Calculated properties

Si-Ge bond breaking by H2O in the water-solvated Si(GeH₃)₃-GeH₃ cluster model of SiGe, pure water, 3 explicit water molecules added, direct reaction, no adduct formed / r2SCAN-D4/SMD//B3LYP-D4 (remark: this method missed its lab check; no saddle was found, so a constrained structure stands in for it) / free energy of TS1 with respect to the isolated reactants at 25 °C (Si–O bond forming, Si–Ge bond breaking, hydrogen transfer) 140.2 kJ/mol